DFT results

When C on O's site next to Zr on Si's site in α-quartz SiO2 (P3221) (charge +1, spin 1/2, about C1 symmetry, nucleus: O with 2 Si at 1.60 to 1.61 Å, 3.12 Å from the atom with the most spin) is calculated with r2SCAN on HSE06 geometries (remark: a lower, rearranged state exists), the ¹⁷O nuclear quadrupole coupling e²Qq/h is -5.08 MHz and the integrated spin magnetization in the atom's Voronoi volume is 0.010 electrons.
We ran PBEsol on HSE06 geometries on Mo_Ti in rutile titanium dioxide (P42/mnm, #136) (charge -1, spin 3/2, about D2h symmetry, nucleus: O with 3 Ti at 1.93 to 2.02 Å, 3.48 Å from the atom with the most spin, mean of 4 alike) (remark: the sign means little, as η is near 1) and found that its ¹⁷O nuclear quadrupole coupling e²Qq/h is 0.97 MHz.
We ran r2SCAN on HSE06 geometries on the W_Hf–O_i center in monoclinic hafnium oxide (charge +1, spin 1/2, about C1 symmetry, nucleus: O with 2 O at 2.03 to 2.25 Å and 3 Hf at 2.11 to 2.36 Å, part of the defect and with the most spin) (remark: this charge is never the stable one) and found that its ¹⁷O nuclear quadrupole coupling e²Qq/h is -7.84 MHz and its integrated spin magnetization in the atom's Voronoi volume is 0.558 electrons.
When the Mg_Al–Si_Al center in α-alumina (charge -1, spin 1/2, about C1 symmetry, nucleus: O with 1 Si at 1.74 Å and 3 Al at 1.87 to 2.12 Å, 1.74 Å from the atom with the most spin) is calculated with r2SCAN on HSE06 geometries (remark: this charge is never the stable one), the ¹⁷O nuclear quadrupole coupling e²Qq/h is -3.05 MHz and the integrated spin magnetization in the atom's Voronoi volume is 0.053 electrons.
We ran r2SCAN on HSE06 geometries on the F_O–Sc_Mg center in magnesium oxide (MgO) (Fm-3m, #225) (charge +1, spin 1/2, about C2v symmetry, nucleus: O with 5 Mg at 2.10 to 2.17 Å and 1 Sc at 2.12 Å, 2.12 Å from the atom with the most spin, mean of 2 alike) and found that its ¹⁷O nuclear quadrupole coupling e²Qq/h is 0.86 MHz and its integrated spin magnetization in the atom's Voronoi volume is 0.002 electrons.
When the Al_Zr–C_O center in monoclinic zirconia (charge +2, spin 1/2, on the O site with 3 Zr at a mean 2.09 Å, about C1 symmetry, nucleus: O with 1 Al at 1.88 Å and 3 Zr at 2.19 to 2.30 Å, 2.72 Å from the atom with the most spin) is calculated with r2SCAN on HSE06 geometries (remark: the sign means little, as η is near 1), the ¹⁷O nuclear quadrupole coupling e²Qq/h is 0.79 MHz.
When F on O's site in ZrSiO4 (I41/amd) (charge 0, spin 1/2, about Cs symmetry, nucleus: O with 1 Si at 1.63 Å and 2 Zr at 2.20 to 2.26 Å, 2.26 Å from the atom with the most spin) is calculated with PBEsol on HSE06 geometries (remark: this charge is never the stable one; the sign means little, as η is near 1), the ¹⁷O nuclear quadrupole coupling e²Qq/h is 2.75 MHz.
We ran r2SCAN on HSE06 geometries on the Fe_Ga–Zn_Ga center in monoclinic gallium oxide (charge +2, spin 3, on the Ga site with 4 O at a mean 1.84 Å and the Ga site with 6 O at a mean 2.00 Å, about C1 symmetry, nucleus: O with 2 Ga at 1.91 to 2.05 Å and 1 Zn at 2.00 Å, 4.7 Å from the atom with the most spin) (remark: the ground state is unsure) and found that its ¹⁷O nuclear quadrupole coupling e²Qq/h is -7.58 MHz and its integrated spin magnetization in the atom's Voronoi volume is 0.633 electrons.
We ran r2SCAN on HSE06 geometries on Y_Hf in zircon-type hafnium silicate (charge 0, spin 1/2, about C1 symmetry, nucleus: O with 1 Si at 1.66 Å and 2 Hf at 2.20 to 2.28 Å, 2.31 Å from the atom with the most spin) (remark: the defect's images may have set the spin's place) and found that its ¹⁷O nuclear quadrupole coupling e²Qq/h is 3.81 MHz and its integrated spin magnetization in the atom's Voronoi volume is 0.316 electrons.
When the C_O–Ti_Hf center in HZO (HfZrO4) (Pc, #7) (polar orthorhombic phase, Hf and Zr in alternate (001) planes, charge +1, spin 1/2, on the O site with 2 Hf and 1 Zr at a mean 2.11 Å, about C1 symmetry, nucleus: O with 2 Hf at 2.12 to 2.24 Å and 2 Zr at 2.15 to 2.24 Å, 4.75 Å from the atom with the most spin) is calculated with r2SCAN on HSE06 geometries (remark: this charge is never the stable one), the ¹⁷O nuclear quadrupole coupling e²Qq/h is -1.47 MHz and the integrated spin magnetization in the atom's Voronoi volume is 0.009 electrons.